First-principles data

| formula | space group | case | theory | γ_surf [J/m^2] |
|---|---|---|---|---|
| WGe2 | I4/mmm | (110) surface, 11.7 Å film | PET-MAD-S 1.6 (machine-learned potential) | 1.5 |